Simulation summary

Crystal; Space group; System; Functional; Remark; Result
Fe5VC2; P21; -; DFT-PBEsol; -; "N(E) within ~0.4 eV of EF 1.099 states/eV per atom; electron spin polarization in an energy window around EF -2.90 %; largest single-site spin moment (m_max) 1.047 μ_B; energy relative to the composition-weighted average of V3C and Fe3C in their Pnma forms -46.98 meV per atom"
In2PdHf6; P-62m; -; r2SCAN+SOC; -; N(E) within ~0.4 eV of EF 0.851 states/eV per atom
CoPt7; Fm-3m; Cu substituting for Co, 1 in 4; DFT-r2SCAN; doubtful; "N(E) within ~0.4 eV of EF 1.005 states/eV per atom; electron spin polarization in an energy window around EF -11.76 %; net spin magnetisation per cell 12.62 μ_B"
NbRbCl6; R-3m; substitutional Cs impurity at the Rb site (Cs_Rb), 25% Cs; DFT-HSE06; -; "unit cell dimension a 10.01 Å; c lattice constant 8.839 Å; average of the 12 shortest interatomic distances from the doping site 3.784 Å; relative variation of the volume per atom 1.021 %"
PtFeSc2; P4/mmm; -; PET-OMat-S (machine-learned potential); -; bulk modulus B 124 GPa
Rh8Cr; I4/mmm; -; vdW-DF-cx; -; N(E) within ~0.4 eV of EF 1.091 states/eV per atom
Ti2IrSi2; C2/m; Ru substituting for Ir, 1 in 6; vdW-DF3-opt1; -; N(E) within ~0.4 eV of EF 0.649 states/eV per atom
EuH2C2O6; Amm2; substitutional Si impurity at the C site (Si_C) (site 1 of 3), 1 in 8; GAM; doubtful: it includes the strain energy of another functional's geometry; substitutional energy -0.65 eV
Ga2ZnY; P4/mmm; neutral antisite Ga on the Zn sublattice (Ga_Zn), 32-atom cell; r2SCAN+SOC; -; N(E) within ~0.4 eV of EF 0.311 states/eV per atom
PtAu5Ag4; P4/mmm; -; DFT (LDA); -; N(E) within ~0.2 eV of EF 0.302 states/eV per atom
ilmenite-type cobalt titanium trioxide; -; (0001) slab, 4.6 Å film; DFT-r2SCAN; -; "N(E) within ~0.2 eV of EF 0.424 states/eV per atom; electron spin polarization in an energy window around EF -100 %; largest single-site spin moment (m_max) 2.533 μ_B"
Zr2Hf5C3N4; Cm; -; DFT-PBEsol; -; N(E) within ~0.4 eV of EF 0.239 states/eV per atom
PtSSe; -; substitutional Te impurity at the Se site (Te_Se) (site 2 of 3) in a sheet, 1 in 9; MS0; doubtful: it includes the strain energy of another functional's geometry; substitutional energy 0.16 eV
Ca3Mg3In8; C2/m; neutral Mg-on-Ca antisite (17-fold site), 28-atom cell; DFT-r2SCAN; -; N(E) within ~0.4 eV of EF 0.352 states/eV per atom
AgAu3; P63/mmc; neutral Ag vacancy (V_Ag), 24-atom cell, Ag-rich; DFT (LDA); -; formation energy 1.36 eV
MoNb3ZrHfN6; Amm2; -; DFT-r2SCAN; -; "mass density 9.241 g/cm^3; average distance from each atom to its closest neighbor 2.194 Å; unit cell dimension a 5.581 Å; unit-cell parameter b 3.009 Å; c lattice constant 15.59 Å; average distance between Hf and its 6 nearest neighbours 2.266 Å"
PtYbGe; Pnma; (010) slab, 6.5 Å film; DFT-PBEsol; -; specific surface energy 1.44 J/m^2
AlCuPd2; I4/mmm; (100) slab, 12.0 Å film; DFT-PBEsol; -; electron work function 4.69 eV
VCdO3; Pnma; (100) slab, 7.1 Å film; DFT-r2SCAN; -; specific surface energy 0.77 J/m^2
Cu2LaSb2; Cmme; substitutional P impurity at the Sb site (P_Sb) (5-fold site), 1 in 12; DFT-PBEsol; -; N(E) within ~0.4 eV of EF 0.316 states/eV per atom
Pt6Rh2Ru; C2/m; (010) slab, 7.7 Å film; optPBE-vdW; -; electron work function 5.64 eV
Nb5Ta2TiC4; P3m1; -; DFT-r2SCAN; -; "unit cell dimension a 3.115 Å; c lattice constant 19.85 Å"
AlZn2Y4Mg; R-3m; substitutional Sc impurity at the Y site (Sc_Y) (14-fold site), 1 in 16; MACE-MPA-0 (machine-learned potential); -; substitutional energy 0.18 eV
BaPdCl4; Pbcn; (010) surface, 18.6 Å film; r2SCAN+D3(BJ); -; theoretical bandgap energy 1.56 eV
NiCoFeMn; I-4m2; -; PBEsol+DMFT; -; "largest long-lived d-shell local moment in the paramagnetic state 1.972 μ_B; largest instantaneous d-electron local moment 2.707 μ_B"
MgCd4HgS6; Cm; neutral S vacancy (site 2 of 6), 36-atom cell; DFT-HSE06; -; "average nearest-neighbor outward relaxation at the defect site -0.056 Å; maximum atomic displacement in the host lattice 1.242 Å"
Ni2PdSc3; P4/mmm; (110) slab, 9.0 Å film; DFT-HSE06; -; electron work function 3.52 eV
AlBP2; Pmn21; (100) surface, 5.2 Å film; r2SCAN+D3(BJ); -; electron affinity χ 4.81 eV
InAu2Pd; I-4m2; -; DFT-PBEsol; -; N(E) within ~0.4 eV of EF 0.353 states/eV per atom
In2Pd3S2; R-3m; neutral S vacancy (V_S), 28-atom cell; DFT (LDA); -; N(E) within ~0.4 eV of EF 0.476 states/eV per atom
SbPbF7; P-1; In substituting for Pb, 1 in 4; DFT-HSE06; doubtful: it includes the strain energy of another functional's geometry; substitutional energy 1.60 eV
YMg2Si2; P4/mmm; neutral Y vacancy (V_Y), 30-atom cell; DFT-r2SCAN; -; "average nearest-neighbor outward relaxation at the defect site 0.004 Å; maximum atomic displacement in the host lattice 0.067 Å"